{"compound": "Nb2Ca2O7", "space_group": "C2/m", "method": "MS0", "calculated direct gap E_g,dir [eV]": 4.624}
{"compound": "ordered Sr0.5Ca0.5Ge2O5", "space_group": "P1", "method": "r2SCAN0", "calculated direct gap E_g,dir [eV]": 5.587}
{"compound": "Y3NbO7", "space_group": "Cmcm", "system": "+2.4% biaxial strain in the (001) plane", "method": "HSE06", "calculated direct gap E_g,dir [eV]": 4.634, "hole effective mass m_h* harmonically averaged over directions [m₀]": 1.825, "strain energy [meV atom⁻¹]": 12.68, "mean in-plane stress (negative in compression) [GPa]": 6.263}
{"compound": "Si2CO6", "space_group": "C2", "method": "PBEsol", "calculated direct gap E_g,dir [eV]": 6.291}
{"compound": "C10H8N2O2Se", "space_group": "P-1", "method": "HSE06+D3(BJ)", "calculated direct gap E_g,dir [eV]": 3.263}
{"compound": "C4H9PO4Se", "space_group": "Pc", "system": "at 2 GPa", "method": "DD-r2SCANH", "calculated direct gap E_g,dir [eV]": 6.549}
{"compound": "Y4SSe5", "space_group": "C2/m", "system": "on the lattice of Sc4SSe5", "method": "HSE06", "remark": "doubtful", "calculated direct gap E_g,dir [eV]": 0.301}
{"compound": "Be4NaAs3", "space_group": "P4/mmm", "method": "WC", "remark": "doubtful: the gap is so narrow that the bands may be crossed or inverted", "calculated direct gap E_g,dir [eV]": 1.006}
{"compound": "Y2S3", "space_group": "Fddd", "system": "+1% biaxial strain in the (001) plane", "method": "HSE06", "calculated direct gap E_g,dir [eV]": 2.838, "experiment": "unstrained Y2S3 (monoclinic, P21/m): band gap = 2.58 eV"}
{"compound": "W3Se2Te4", "space_group": "P-6m2", "system": "+1% biaxial strain in the (0001) plane", "method": "N12-SX", "calculated direct gap E_g,dir [eV]": 0.553}
{"compound": "TaCa2ScO6", "space_group": "Fm-3m", "system": "on the lattice of ScPb2TaO6", "method": "vdW-DF-C09", "calculated direct gap E_g,dir [eV]": 3.037}
{"compound": "HgRb2Cs2Sb2", "space_group": "R-3m", "method": "DD-RSH-CAM", "calculated direct gap E_g,dir [eV]": 1.925}
{"compound": "ordered W0.25Mo0.75S1.5Se0.5", "space_group": "Imm2", "method": "HSE06", "calculated direct gap E_g,dir [eV]": 1.483}
{"compound": "rhombohedral S", "space_group": "R-3", "method": "DSH", "calculated direct gap E_g,dir [eV]": 4.346}
{"compound": "SnPbS2", "space_group": "Amm2", "system": "on the lattice of PbSnSe2", "method": "HSE06@PBE", "calculated direct gap E_g,dir [eV]": 1.500}
{"compound": "K2YBiS4", "space_group": "P2/m", "method": "mBJ", "calculated direct gap E_g,dir [eV]": 3.000}